At the B3LYP-D4/C-PCM level, the transition state in the aqueous cleavage of the Hf-N bond of Hf(NH2)3-NHHf(NH2)3 (a cluster model of a nitrogen-rich nitride of Hf) by acid hydrolysis with H3O⁺ (3 further explicit waters, etchant at 1 mol/L, hydrolysis; at this point: Hf-N breaks) shows a Hf–N distance to the leaving group of 3.354 Å and a magnitude of the imaginary wavenumber of 94 cm-1.

According to rev-vdW-DF2, the reaction Me-amd* → CH3NC(CH3)NCH2* + H* on Ru(0001) (Me-amd: N,N'-dimethylacetamidinate) (remark: not checked against measurements) has a reaction energy at infinite separation of the adsorbed species of -0.42 eV.

At the transition-state theory on rev-vdW-DF2//r²SCAN+rVV10 level, tetrakis(dimethylamido)hafnium adsorbed on a full inhibitor layer of acetic acid (bound by AcOH → C2H3O2* + ½ H2; 7.4 per nm²), less one molecule per cell, on bare W(110) (1.48 nm² cell, gas at 10 Pa) (remark: not checked against measurements; with estimated vibrations) shows a log10(equilibrium coverage) of the molecularly adsorbed species at 250 °C, as a fraction of sites and with reactions neglected of -11.9.

According to r²SCAN+rVV10, a neutral B atom on Ge's site in Cl/Ge(001)-(2×1) (slab model with a 1.28 nm² lateral cell) (remark: this method missed its lab check) has a segregation energy to the first (top) atomic layer from the 9th (negative = energetically favored) of -0.04 eV, a segregation energy from layer 9 to layer 2, negative if favorable of -0.01 eV, an energy change on moving the atom from the ninth to the third layer, between dimer rows of 0.25 eV, an E(layer 3, under a dimer row) − E(layer 9) of -0.02 eV, an energy of the atom in the fourth layer between the dimer rows relative to the ninth layer of 0.18 eV and an energy of the atom in the fourth layer under a dimer row relative to the ninth layer of -0.12 eV.

According to r2SCAN meta-GGA, the Σ57 (227)[1-10] symmetric tilt grain boundary in fcc Al (remark: not checked against measurements) has a work of separation per unit area of 1.77 J/m^2.

At the transition-state theory on CCSD(T)//PBE0-D3(BJ) level, the gas-phase reaction TeH(NHtBu) → Te + tBuNH2 (remark: not checked against measurements; the products need a change of spin) shows a log10 of the high-pressure-limit rate constant in s⁻¹ at 200 °C of -2.3, a log10 of the high-pressure-limit rate constant in s⁻¹ at 300 °C of 0.4 and a log10 of the high-pressure-limit rate constant in s⁻¹ at 400 °C of 2.3.

According to r2SCAN meta-GGA, 4H-SiC (space group P6₃mc) in which As replaces 2.78% of the Si atoms (1.3×10²¹ cm⁻³) (charge-neutral periodic doping, quasicubic site bonded to 4 carbon atoms, cell fixed to the undoped r2SCAN lattice, dopant site symmetry 3m, no spin-orbit interaction) (remark: not checked against measurements; another form is close in energy, and other methods may prefer it) has a change in VBM energy due to doping, with the host atom cores as reference of -0.043 eV, a spectral weight retained by the valence band edge of 99 %, an As character at the top of the valence band of 0.4 %, a ΔE_C on doping (host-core aligned) of -0.075 eV, a spectral weight P_Km(k) of the conduction band edge state of 99 % and an As character of the CBM of 3.6 %.

At the DFT (PBEsol) level, a Va_Se-P_Se pair in 2H-tungsten diselenide (2H polytype, at the measured lattice, charge 0, C3v symmetry, local vibrational mode: the highest of 2) shows a harmonic vibrational frequency of 377 cm-1.